DFT results

According to r2SCAN+D4, Cd<sub>3</sub>Se<sub>2</sub>Te [P3m1] (P3m1 atomic arrangement with 33% mixed pairs) (remark: doubtful: it includes the strain energy of another functional's geometry) has a heat of formation of -0.65 eV atom⁻¹.
According to PBE+D3(BJ), CaAgAs [P-62m] ((0001) in-plane biaxial strain of +1.6%) (remark: without LO-TO splitting) has a highest-frequency Γ mode without LO–TO splitting of 236 cm⁻¹.
At the DFT-PBE level, ordered GeS<sub>0.4</sub>Se<sub>0.6</sub> [C2/m] shows a heat of formation of -0.22 eV atom⁻¹.
Experimentally, AlAs (F-43m) at ambient pressure has a smallest direct gap of 3.1 eV (300 K, at Gamma). According to DFT-PBEsol, cubic AlAs (at 3 GPa) has a computed smallest direct gap of 2.182 eV.
According to LAK, a sheet of GaS (+1.5% biaxial strain in its plane) has a conduction band minimum below the vacuum level of 3.61 eV.
According to DFT-PBEsol, ordered Mg<sub>0.75</sub>Cd<sub>0.25</sub>F<sub>2</sub> [Pmmm] (cell parameters taken from Mg<sub>3</sub>ZnF<sub>8</sub>) (remark: without LO-TO splitting) has a highest-frequency Γ mode without LO–TO splitting of 703 cm⁻¹.
According to DFT-PBE, ZrMoCN [P3m1] (strained +3.38% in shear between [11-20] and [1-100]) has an electronic density of states near the Fermi level (within about 0.2 eV) of 0.737 states/eV per atom, a Fermi-surface average of v<sub>F</sub> of 3.043 10⁵ m/s, a strain energy of 6.050 meV per atom and a shear stress of 4.890 GPa.
According to GFN1-xTB (tight binding), WMoSe4 [P-3m1] (at 6 GPa) has a mean atomic volume of 17.7 Å^3/atom.
At the DFT-r2SCAN level, ordered InGa<sub>0.5</sub>Al<sub>0.5</sub>S<sub>3</sub> [P-6m2] (at 1 GPa) (remark: doubtful) shows a hole effective mass (harmonic mean over directions) of 0.520 mₑ.
At the DFT (LDA) level, L12 MnNi3 [Pm-3m] (remark: doubtful) shows a Fermi-surface average of v<sub>F</sub> of 1.951 10⁵ m/s.
According to AM05, TaSiC2 [R3m] has a mean atomic volume of 12.1 Å^3/atom.
According to DFT-r2SCAN, Sn<sub>3</sub>Ge<sub>4</sub>Te<sub>7</sub> [C2/m] (ε<sub>biax</sub> = +3% in the (010) plane, all other strains zero) (remark: doubtful: the gap is so narrow that the bands may be crossed or inverted) has a computed smallest direct gap of 0.292 eV.